{"compound": "Cu", "space_group": "I4/mmm", "method": "PBE", "remark": "doubtful: it includes the strain energy of another functional's geometry", "energy relative to bcc [meV per atom]": -1.54}
{"compound": "columbium (Nb)", "space_group": "Fm-3m", "method": "ADP (force field)", "energy relative to bcc [meV per atom]": 171.6}
{"compound": "indium metal (In)", "space_group": "P6₃/mmc", "system": "P63/mmc starting geometry", "method": "LDA", "energy relative to bcc [meV per atom]": -12.49}
{"compound": "epsilon-elemental iron", "method": "WC", "remark": "doubtful: it includes the strain energy of another functional's geometry", "energy relative to bcc [meV per atom]": -36.74}